Simulation summary

- Si/Ti-terminated Ti5Si3(0001) with adsorbed SiClOCH(CH3)2: r²SCAN+rVV10//rev-vdW-DF2 (remark: the same calculation in rev-vdW-DF2 missed its lab check; run without spin, with rev-vdW-DF2's change with spin added; the program warned about an electronic state) formation energy relative to CH4(g), H2O(g), SiH4(g), HCl(g) and H2(g) -1.69 eV
- OH adsorbed on Mo(110) precovered with 1.1 PhMe per nm², 1.75 nm² cell: optB88-vdW//rev-vdW-DF2 (remark: the same calculation in rev-vdW-DF2 missed its lab check on clean surfaces) E_f (vs. H2O(g), H2(g)) -1.40 eV
- oxygen interstitial close to the amorphous La2O3/amorphous SiO2 interface, 1.8 Å deep into amorphous La2O3 (interface 1), Q = +2 bonded to 4 La, Q = -2 bonded to 4 La, Fermi level at the valence band maximum of the amorphous La2O3, with respect to O2 molecules: hybrid DFT (HSE06) (remark: one site in one model; includes a wider rearrangement of the stack; the defect moves or rebonds away from this site; not converged with the cell's size; not checked against measurements) defect formation energy in charge state -1 2.07 eV, defect formation energy in charge state -2 3.19 eV
- SiCl2I on a NiSi(010) surface terminated by both Ni and Si atoms (indexed with b < a < c): optB88-vdW//rev-vdW-DF2 (remark: the same calculation in rev-vdW-DF2 missed its lab check) formation energy referenced to gas-phase HCl, SiH4, HI and H2 -3.72 eV
- carbon substituted for silicon near the interface of Al2O3 with the (0001) face of 4H-SiC, 5.9 Å into the 4H-SiC from interface 1, the Si face, (0001), of 4H-SiC against Al2O3, at a site bonded to 4 C, Fermi level at the VBM of 4H-SiC, against graphite and Si: hybrid DFT (HSE06) (remark: one site in one model; not checked against measurements) defect formation energy in charge state 0 3.80 eV
- CH3O(ads) on Rh(111) precovered with cyclopentadienyl (Cp) groups at 1.9 per nm², surface cell area 1.57 nm²: RPBE//rev-vdW-DF2 (remark: the same calculation in rev-vdW-DF2 missed its lab check on clean surfaces) E_f [CH4(g)/H2O(g)/H2(g) reference] 1.89 eV
- CCCHCC adsorbed on Al/Ru-terminated RuAl(110): optB88-vdW//rev-vdW-DF2 (remark: the same calculation in rev-vdW-DF2 missed its lab check) E_f (vs. CH4(g), H2(g)) 6.89 eV
- H interstitial near the Ge(110) interface with GeO2, 0.9 Å into the amorphous GeO2 from interface 2, bonded to 1 O at charge +1, bonded to 1 O at charge -1, Fermi level at the VBM of Ge, against H2 molecules: HISS (remark: one site in one model; the H stays a proton, with its electrons on the stack's own atoms; not checked against measurements) defect formation energy in charge state 0 0.62 eV
- OH(ads) on Ir(211) precovered with cyclopentadienyl (Cp) groups at 1.6 per nm², surface cell area 1.82 nm²: optB88-vdW//rev-vdW-DF2 (remark: the same calculation in rev-vdW-DF2 missed its lab check on clean surfaces) E_f (vs. H2O(g), H2(g)) -0.60 eV
- CH(ads) on NiSi2(111) with Si termination and a precoverage of 15.6 Si/nm², surface cell area 1.15 nm²: optB88-vdW//rev-vdW-DF2 (remark: the same calculation in rev-vdW-DF2 missed its lab check on clean surfaces; the surface itself rearranges; an adsorbed state may be short-lived) E_f (vs. CH4(g), H2(g)) 1.91 eV, change in adsorption energy relative to the clean surface (positive = weaker binding) 0.11 eV
- SiF3(ads) on Mo3Si(110) with Si termination and a precoverage of 14.8 Si/nm², surface cell area 1.35 nm²: r²SCAN+rVV10//rev-vdW-DF2 (remark: the same calculation in rev-vdW-DF2 missed its lab check on clean surfaces; the surface itself rearranges; the layer has a lower arrangement that the search missed) E_f [HF(g)/SiH4(g)/H2(g) reference] -4.69 eV, change in adsorption energy relative to the clean surface (positive = weaker binding) 0.13 eV
- Al vacancy near the Si3N4/polar-Al0.25Ga0.75N interfaces, 5.8 Å into the Al0.25Ga0.75N from interface 1, the metal face, (0001), of Al0.25Ga0.75N against Si3N4, at a site bonded to 4 N, Fermi level at the VBM of Al0.25Ga0.75N, against fcc Al: HISS (remark: one site in one model; not converged with the cell's size; a hybrid's energy for a metal is a doubtful reference; not checked against measurements) defect formation energy in charge state -3 16.70 eV
- substitutional F at the O site in a-InGaZnO with In:Ga:Zn = 10:1:1, site: O, original bonds: In 2.09/2.15/2.26/2.42 Å, Fermi level: CBM, reference states: ½F2 and ½O2: HSE06 (relaxed in HSE06) (remark: a learned potential made the glass; not checked against measurements; one site in one model; the ion has left its site, so it's more like an interstitial near a neutral vacancy) formation energy in charge state -1 0.50 eV
- SiH3 adsorbed on Ru/Si-terminated CsCl-type RuSi(110) precovered with 12.3 F per nm², 0.97 nm² cell: rev-vdW-DF2 (remark: this method missed its lab check on clean surfaces; the surface itself rearranges; the layer rearranges into a lower form than its reference; may include a further rebuilding of the surface) E_f (vs. SiH4(g), H2(g)) -0.44 eV, change in adsorption energy relative to the clean surface (positive = weaker binding) 0.90 eV
- Cl-doped amorphous Ga-Zn-O (one Cl_O, Ga:Zn = 5:1), for E_F at the conduction band minimum and ½Cl2 and ½O2 reservoirs, at the oxygen site formerly bound to gallium at 1.81 and 1.92 Å and zinc at 2.02 Å: hybrid DFT (HSE06) (remark: a learned potential made the glass; not checked against measurements; one site in one model) formation energy in charge state +1 2.75 eV
- SiH2CH3 adsorbed on Si-terminated NbSi2(10-12) precovered with 16.3 F per nm², 1.53 nm² cell: r²SCAN+rVV10//rev-vdW-DF2 (remark: the same calculation in rev-vdW-DF2 missed its lab check on clean surfaces; the surface itself rearranges; the layer rearranges into a higher form than its reference, and a lower one may exist; the layer has a lower arrangement that the search missed; may include a further rebuilding of the surface) E_f [CH4(g)/SiH4(g)/H2(g) reference] 0.66 eV, change in adsorption energy relative to the clean surface (positive = weaker binding) 1.55 eV
- oxygen interstitial close to the amorphous Al2O3/amorphous InGa3Zn2O8 interface, 4.4 Å into the amorphous InGa3Zn2O8 from interface 1, bonded to 1 In + 2 O at charge +2, bonded to 1 Ga + 1 In + 1 Zn at charge -2, Fermi level at the VBM of amorphous InGa3Zn2O8, against O2 molecules: hybrid DFT (HSE06) (remark: one site in one model; its depth differs with its charge; not checked against measurements) defect formation energy in charge state +2 -1.40 eV, defect formation energy in charge state +1 -0.30 eV
- CH on Al/Sc-terminated Al3Sc(111) in the presence of preadsorbed nitrogen (12.1 × 10¹⁴ atoms/cm²), surface cell area 1.16 nm²: r²SCAN+rVV10//rev-vdW-DF2 (remark: the same calculation in rev-vdW-DF2 missed its lab check on clean surfaces; the surface itself rearranges; the layer rearranges into a higher form than its reference, and a lower one may exist; the layer has a lower arrangement that the search missed; may include a further rebuilding of the surface) E_f (vs. CH4(g), H2(g)) 0.21 eV, change in adsorption energy relative to the clean surface (positive = weaker binding) -1.11 eV
- near-interface O_i at the GaN(0001)/Al2O3 interface, 3.2 Å into the GaN from interface 1, the Ga face, (0001), of GaN against Al2O3, bonded to 4 Ga at charge +2, bonded to 2 Ga + 1 N at charge 0, Fermi level at the VBM of GaN, against O2 molecules: DFT (r2SCAN) (remark: one site in one model; not checked against measurements) defect formation energy in charge state 0 1.37 eV
- H* on O-precovered, Al/Co-terminated CoAl(110) (4.4 O/nm²), surface cell area 0.91 nm²: RPBE//rev-vdW-DF2 (remark: the same calculation in rev-vdW-DF2 missed its lab check on clean surfaces; the layer rearranges into a lower form than its reference) E_form (ref. H2(g)) -0.62 eV, change in adsorption energy relative to the clean surface (positive = weaker binding) -0.02 eV
- Mo(CH3C(CH2)(CH3)N)((CH3)3CN) adsorbed on Mo/Si-terminated tetragonal MoSi2(110): RPBE//rev-vdW-DF2 (remark: the same calculation in rev-vdW-DF2 missed its lab check) E_f (vs. Mo(s), CH4(g), NH3(g), H2(g)) 7.95 eV
- O interstitial near the Si(001) interface with Al2O3, 0.5 Å into the amorphous Al2O3 from interface 2, the lower (001) face of Si against Al2O3, bonded to 2 Si at charge 0, bonded to 3 Al at charge -2, Fermi level at the VBM of Si, against O2 molecules: DFT (r2SCAN) (remark: one site in one model; includes a wider rearrangement of the stack; the defect moves or rebonds away from this site; not converged with the cell's size; its depth differs with its charge; not checked against measurements) defect formation energy in charge state -2 -1.76 eV
- oxygen interstitial close to the amorphous HfO2/amorphous In2O3 interface, 1.7 Å into the amorphous HfO2 from interface 2, bonded to 2 In + 1 O at charge +2, bonded to 2 Hf + 1 In at charge -2, Fermi level at the VBM of amorphous In2O3, against O2 molecules: HISS (remark: one site in one model; not converged with the cell's size; its depth differs with its charge; not checked against measurements) defect formation energy in charge state +2 -3.18 eV
- SiClF2 adsorbed on Si-terminated HfSi(210) (axes b < c < a): RPBE//rev-vdW-DF2 (remark: the same calculation in rev-vdW-DF2 missed its lab check) formation energy referenced to gas-phase HF, SiH4, HCl and H2 -3.55 eV